NaCl-type SrO by hybrid DFT (HSE06) -> calculated least direct gap 4.88 eV; vs experimental value: smallest direct gap = 5.79 eV (NaCl structure, 2 K, at X)
Ba2Mn3As4 (space group Imm2) by hybrid DFT (HSE06) -> calculated least direct gap 0.53 eV
rhombohedral Cd(NH3)I2 (space group #160) by hybrid DFT (HSE06) -> calculated least direct gap 3.45 eV
orthorhombic Cs2VAsO5 (space group #28) by hybrid DFT (HSE06) -> calculated least direct gap 2.96 eV